Simulation summary

Task: estimate the CCSD(T) (Psi4, basis: cc-pV(T+d)Z) result for the σ-bond insertion of AlH into H3Si–Cl.
Answer: binding energy of the pre-reaction complex 10.07 kJ/mol

Task: estimate the CCSD(T) at the basis limit result for the σ-bond insertion of SiH(OH) into H3Si–Br.
Answer: binding energy of the pre-reaction complex 14.14 kJ/mol, insertion barrier ΔE‡ 14.51 kJ/mol and ΔE_rxn -189.40 kJ/mol

Task: estimate the ωB97M-V (PySCF, def2-TZVPD, basis: jun-cc-pV(Q+d)Z) result for the insertion of SiHF into H3Si-NH2.
Answer: binding energy of the pre-reaction complex 77.23 kJ/mol

Task: estimate the CCSD(T) at the basis limit result for SiF(OH) insertion into H3Si-OH.
Answer: binding energy of the pre-reaction complex 18.53 kJ/mol, insertion barrier ΔE‡ 33.46 kJ/mol and ΔE_rxn -155.78 kJ/mol

Q: What does CCSD(T) at the basis limit give for SiH(OCH3) insertion into H3Si-OH?
A: The binding energy of the pre-reaction complex is 28.85 kJ/mol, the insertion barrier ΔE‡ is 0.93 kJ/mol and the ΔE_rxn is -187.34 kJ/mol.

Task: estimate the CCSD(T) at the basis limit result for the σ-bond insertion of AlCl into H3SiH2Si–Cl.
Answer: binding energy of the pre-reaction complex 13.97 kJ/mol, insertion barrier ΔE‡ 56.04 kJ/mol and ΔE_rxn -146.34 kJ/mol

Q: What does CCSD(T) at the basis limit give for SiH(SiH3) insertion into H3Si-OSiH3?
A: The binding energy of the pre-reaction complex is 57.52 kJ/mol, the insertion barrier ΔE‡ is -29.86 kJ/mol and the ΔE_rxn is -214.72 kJ/mol.

Task: estimate the MP2 (Psi4, basis: jun-cc-pV(Q+d)Z) result for the insertion of AlH into H3Si-SH.
Answer: binding energy of the pre-reaction complex 34.19 kJ/mol

Q: What does CCSD(T) at the basis limit give for the insertion of SiH(NH2) into H3Si-I?
A: The binding energy of the pre-reaction complex is 10.63 kJ/mol, the insertion barrier ΔE‡ is 20.66 kJ/mol and the ΔE_rxn is -166.75 kJ/mol.

Q: What does CCSD(T) at the basis limit give for the σ-bond insertion of BCl into H3Si–Cl?
A: The binding energy of the pre-reaction complex is 5.64 kJ/mol, the insertion barrier ΔE‡ is 31.41 kJ/mol and the ΔE_rxn is -228.42 kJ/mol.

Q: What does CCSD(T) at the basis limit give for the σ-bond insertion of GeH(NH2) into FH2Si–Cl?
A: The binding energy of the pre-reaction complex is 10.88 kJ/mol, the insertion barrier ΔE‡ is 51.40 kJ/mol and the ΔE_rxn is -54.75 kJ/mol.

Task: estimate the CCSD(T) at the basis limit result for AlCl insertion into H3Ge-OH.
Answer: binding energy of the pre-reaction complex 53.04 kJ/mol, insertion barrier ΔE‡ -3.25 kJ/mol and ΔE_rxn -212.52 kJ/mol

Task: estimate the CCSD(T) at the basis limit result for the insertion of Al(NH2) into H3CH2Si-SH.
Answer: binding energy of the pre-reaction complex 12.23 kJ/mol, insertion barrier ΔE‡ 63.35 kJ/mol and ΔE_rxn -141.93 kJ/mol

Q: What does CCSD(T) at the basis limit give for the insertion of GeH(NH2) into H3Si-NH2?
A: The binding energy of the pre-reaction complex is 31.97 kJ/mol, the insertion barrier ΔE‡ is 65.79 kJ/mol and the ΔE_rxn is -43.96 kJ/mol.